Calculated properties

Compound  Symmetry  Method  Remark  Formation energy [eV per atom]  observed
intermetallic TaIrAl  I4mm  HSE06  -  -0.76  -
Cu2CdGeS2Te2  Fmm2  PBEsol  -  -0.24  -
PbAg2Se2 (lead silver selenide)  P-3m1  r2SCAN  -  -0.33  -
AlInSbBi  Pmm2  r2SCAN  -  -0.14  -
Ca4Ga6O13  I-43m  MACE-MPA-0 (machine-learned potential)  -  -2.44  -
AgRhSe2 (silver rhodium selenide)  R3m  PBEsol  -  -0.25  -
TiMoN2  Pmmn  WC  doubtful: it includes the strain energy of another functional's geometry  -1.45  -
YAlGe  Cmcm  PET-OMat-S (machine-learned potential)  -  -0.53  -
Hg5S4Te  R3m  r2SCAN  -  -0.19  -
BePb4SSe4  R3m  HSE06  -  -0.44  -
intermetallic CoPt3  I4/mmm  PBEsol  -  -0.04  -
Ni2P (nickel phosphide)  Fm-3m  HSE06  -  -0.48  Ni2P (P-62m): formation enthalpy -44 kcal/mol (298 K)
IrRhIn2  P4/mmm  LDA  -  -0.24  -
ZrTi3N2S2  P3m1  r2SCAN  -  -1.78  -
CsNa2YCl6 (cesium sodium yttrium chloride)  R3  r2SCAN  -  -2.36  -
Ta3Ga4  Immm  HSE06  -  -0.14  -